Ru(acac)2(CO)2* → Ru(CH3C(O)CHC(CH2)O)(acac)(CO)2* + H* step on Ru(0001) with 4.4 C2H5 per 100 Å² preadsorbed, 1.59 nm² cell, acac: acetylacetonate | rev-vdW-DF2 (remark: this method missed its lab check on clean surfaces' barriers; the layer rearranges into a higher form than its reference, and a lower one may exist; the search may have missed a lower arrangement of the layer) | activation energy (Ea) relative to the adsorbed reactant state: 0.00 eV | transition-state energy relative to that on the clean surface, both referenced to the gas phase: 1.42 eV
dissociation of adsorbed MoOCl4 into adsorbed MoOCl3 and Cl on B-precovered Mo(321) (16.2 B atoms per nm²), 1.11 nm² of surface per periodic cell | RPBE//rev-vdW-DF2 (remark: it may split as it lands; the search may have missed a lower arrangement of the layer; the top lies below the separated reactants or products) | activation energy (Ea) relative to the adsorbed reactant state: -0.03 eV
elementary step CHOH* → CH* + OH* over Ir(111) in the presence of 5.8 preadsorbed CH3C species per nm², 1.03 nm² of surface per periodic cell | r2SCAN+rVV10//rev-vdW-DF2 (remark: the same calculation in rev-vdW-DF2 missed its lab check on clean surfaces' barriers) | activation energy (Ea) relative to the adsorbed reactant state: 0.57 eV | reverse barrier height, Eb,rev, from products at infinite separation on the surface: 0.91 eV | transition-state energy relative to that on the clean surface, both referenced to the gas phase: 0.31 eV
the reaction SiH3CH3* → SiH2CH3* + H* on Si-terminated CoSi2(111) precovered with 1.3 iPr-amd per nm², 1.49 nm² cell, iPr-amd: N,N'-diisopropylacetamidinate | r2SCAN+rVV10//rev-vdW-DF2 (remark: the same calculation in rev-vdW-DF2 missed its lab check on clean surfaces' barriers) | activation energy (Ea) relative to the adsorbed reactant state: 0.48 eV | reverse barrier height, Eb,rev, from products at infinite separation on the surface: 1.64 eV | transition-state energy referenced to the vapour-phase reactant: 0.22 eV
CH2N* → HCN* + H* on Al/Cu-terminated θ-CuAl2(101) | r2SCAN+rVV10//rev-vdW-DF2 (remark: the same calculation in rev-vdW-DF2 missed its lab check) | activation energy (Ea) relative to the adsorbed reactant state: 1.20 eV
the reaction Ru(acac)2* → Ru(acac)* + acac* on Al-terminated RuAl(100) precovered with 7.4 Al per nm², 1.61 nm² cell, acac: acetylacetonate | optB88-vdW//rev-vdW-DF2 (remark: the same calculation in rev-vdW-DF2 missed its lab check on clean surfaces' barriers) | activation energy (Ea) relative to the adsorbed reactant state: 0.38 eV
reaction Rh(CH2CHCHCH2)(Cp)* → Rh(CH2CHCHCH)(Cp)* + H* on Rh(111) precovered with 7.6 CO per nm², 1.57 nm² of surface per periodic cell | RPBE//rev-vdW-DF2 (remark: an adsorbate's ring lies on the surface, and has nearly left its metal; only an estimate, as no saddle converged; the reactant is unbound in this method, so this means little) | activation energy (Ea) relative to the adsorbed reactant state: 0.99 eV